Within harmonic transition-state theory on r2SCAN+rVV10//rev-vdW-DF2, CHCH(O)CHC(ads) → CCHCH(C)O(ads) + H(ads) on the Ir(111) surface (remark: the same calculation in rev-vdW-DF2 missed its lab check on barriers) is found to have a log10 k_f(200 °C) in s⁻¹ of 8.8, a log10 k_f(300 °C) in s⁻¹ of 9.6, a log10 k_f(400 °C) in s⁻¹ of 10.2 and a log10 of the reverse rate constant in s⁻¹ at 300 °C, per site at unit coverages of 7.7.
Within harmonic transition-state theory on optB88-vdW//rev-vdW-DF2, CH3CH2CH2CH3(ads) → CH3CH2CH2CH2(ads) + H(ads) on the Ru(10-11) surface (remark: the same calculation in rev-vdW-DF2 missed its lab check on barriers) is found to have a log10 k_f(200 °C) in s⁻¹ of 6.8, a log10 k_f(300 °C) in s⁻¹ of 7.8, a log10 k_f(400 °C) in s⁻¹ of 8.4, a log10 of the reverse rate constant in s⁻¹ at 300 °C, per site at unit coverages of 5.1 and a log10 of the reactive sticking coefficient at 300 °C of -2.4.
the reaction Rh(C2H4)2(Cp)* → Rh(C2H4)(Cp)* + C2H4* on Si-terminated MnP-type RhSi(011) (axes b < a < c) was studied in harmonic transition-state theory on RPBE//rev-vdW-DF2 (remark: the reactant is unbound in this method, so this means little), where its log10 k_f(200 °C) in s⁻¹ equals 8.9, its log10 k_f(300 °C) in s⁻¹ equals 9.9 and its log10 k_f(400 °C) in s⁻¹ equals 10.6.
Within harmonic transition-state theory on RPBE//rev-vdW-DF2, N(CH3)2(ads) → CH3NCH2(ads) + H(ads) on the Mo(111) surface is found to have a log10 k_f(200 °C) in s⁻¹ of 6.9, a log10 k_f(300 °C) in s⁻¹ of 7.9, a log10 k_f(400 °C) in s⁻¹ of 8.6 and a log10 of the reverse rate constant in s⁻¹ at 300 °C, per site at unit coverages of 4.8.